| Compound | Case | Method | Remark | net areal density of Ru atoms added per cycle at 300 °C [atoms/nm²] |
|---|---|---|---|---|
| Ru(cymene)(chd)/H2 thermal ALD process for Ru on Ru(0001) | doses: 10 Pa for 2 s then 100 Pa for 10 s, with 5 s purges, chd: 1,3-cyclohexadiene, cymene: p-cymene | a mean-field microkinetic model on r2SCAN+rVV10//rev-vdW-DF2 (worse than guessing on published processes) | this model missed its lab check; the model has no sink for the precursor's carbon, so any that stays limits growth; no growth of Ru, with solid C favoured; that may be false, as this functional puts deposition too far uphill | 0.033 |